First-principles data

Task: estimate the hybrid DFT (HSE06) result for Ga substituting for Hg in HgSbTeI (space group Cm) (1 in 6).
Answer: calculated largest gap near E_F 0.433 eV and calculated energy separation between the highest filled and lowest empty states 0.000 eV

Task: estimate the hybrid DFT (HSE06) result for the (100) facet of scandium cobalt antimonide ScCo4Sb2 (space group P4_2/mnm, #136) (7.3 Å slab).
Answer: work function φ 4.39 eV

Q: What does DFT (PBEsol) give for a neutral vacancy on the Ru sublattice in lanthanum ruthenium iron silicide La2RuFeSi4 (space group Amm2, #38) (32-atom cell, chemical potentials of the pure elements)?
A: The E_f is 2.00 eV.

Task: estimate the DFT (r2SCAN) result for Ni-site Cu in beta-nickelous oxalate (1 in every 4 substituted) (remark: not the ground state; doubtful).
Answer: lattice constant a 5.261 Å, lattice constant b 5.053 Å, lattice parameter c 6.050 Å, average distance from the dopant site to its 6 nearest neighbors 2.123 Å and atomic volume change ΔΩ/Ω_0 2.469 %